First-principles data

compound & symmetry & system & theory & result \\
\hline
Mn$_2$Co$_4$AlGe & P4/mmm, tetragonal & under uniaxial strain of +3% in the [001] direction & LDA & electronic density of states near the Fermi level (within about 0.2 eV) 0.442 states/eV per atom; DOS spin polarization near E$_F$ 89.44 %; max. atomic spin moment m$_s$ 2.743 μ_B \\
CaLaY2Te4 & P2/m & +0.8% uniaxial strain along [001] & r2SCAN & electronic density of states near the Fermi level (within about 0.2 eV) 0.527 states/eV per atom; elastic strain energy 0.296 meV/atom; σ (uniaxial, tension positive) 0.387 GPa \\
ordered IrGa$_{0.2}$Al$_{0.8}$ & P4/mmm, tetragonal & - & HSE12s & electronic density of states near the Fermi level (within about 0.2 eV) 0.180 states/eV per atom \\
IrPt$_2$Si$_4$ & C2/m, monoclinic & using the IrPt$_2$Ge$_4$ cell parameters & r2SCAN & electronic density of states near the Fermi level (within about 0.2 eV) 0.250 states/eV per atom \\
ReRu3Co2 & Amm2 & - & BLYP & electronic density of states near the Fermi level (within about 0.2 eV) 1.018 states/eV per atom \\
CsCl-type cadmium oxide & - & P = 12 GPa & PBEsol & electronic density of states near the Fermi level (within about 0.2 eV) 0.236 states/eV per atom; average Fermi velocity 1.655 10⁵ m/s \\
Y$_4$CoNi$_3$Sn$_2$ & Cm, monoclinic & -1.5% equibiaxial strain in (010) & LDA & electronic density of states near the Fermi level (within about 0.2 eV) 0.711 states/eV per atom \\
PdAg2S & Cmcm & - & r2SCAN & electronic density of states near the Fermi level (within about 0.2 eV) 0.107 states/eV per atom \\